formula & system & functional & remark & result \\
\hline
SiCl4 adsorbed on bare Ge(100), with buckled dimers (p(2×2)) & coverage 0.78 per nm², intact & RPBE-D3//r2SCAN+rVV10 & the same calculation in r2SCAN+rVV10 missed its lab check; at best metastable, as a reacted form is lower in r2SCAN+rVV10 & adsorption energy (negative if bound) -0.41 eV \\
amorphous In-Zn oxide (In:Zn = 1:3) & O atom (neighbours Zn at 2.08 Å (which has 5 O), Zn at 2.09 Å (5 O), In at 2.10 Å (5 O), In at 2.12 Å (5 O)), defect-free, quenched sample 2, 1 eV broadening, energy scale calibrated to ZnO's measured peak & LAK with a full core hole on r2SCAN geometries & not checked against measurements; a learned potential made the glass & peak cross-section of the O K-edge absorption (1st of 3 peaks) 0.67 Mb; peak cross-section of the O K-edge absorption (2nd of 3 peaks) 0.67 Mb; peak cross-section of the O K-edge absorption (3rd of 3 peaks) 0.91 Mb \\